Zn,O-codoped wurtzite Al₀.₆₇Sc₀.₃₃N with 4.17% of the cation sites occupied by Zn and 4.17% of the anion sites by O, stress-free, one quasi-random Al30Sc16Zn2N46O2 cell, single domain by r2SCAN+rVV10 → clamped-ion piezoelectric constant e33 -0.48 C/m2, internal-strain term of e33 3.36 C/m2, frozen-ion elastic constant C33 355 GPa
wurtzite AlN doped with 16.7% B on the cation sites, (0001) film at -2% biaxial strain, one quasi-random Al40B8N48 cell, single domain by r2SCAN+rVV10 (remark: linear only in small strains; functionals disagree widely) → clamped-ion piezoelectric constant e33 -0.59 C/m2, internal-strain term of e33 -0.27 C/m2